| Formula | Space group | Case | Method | Remark | Initial-state Cu 2p BE shift vs. pristine bulk (one atom, 2.9 Å from defect center) [eV] | Average initial-state Cu 2p core-level shift (CLS, binding-energy scale) from pristine bulk for 4 atoms in the shell 3.0 Å from the defect center, lower in value of the shell's 2 environments [eV] | Initial-state ΔE_B(Cu 2p) w.r.t. perfect crystal (avg. of 5 atoms at r = 3.0 Å from defect center, higher-valued of 2 site types at this r) [eV] | Cu 2p binding-energy shift from the defect-free crystal in the initial-state approximation (average of 2 atoms 3.1 Å from the defect center) [eV] |
|---|---|---|---|---|---|---|---|---|
| Cu2O | Pn-3m | Zn on Cu's site, charge +1 | r2SCAN | such values missed their lab check, which had only other elements | 0.86 | 0.54 | 0.81 | 0.53 |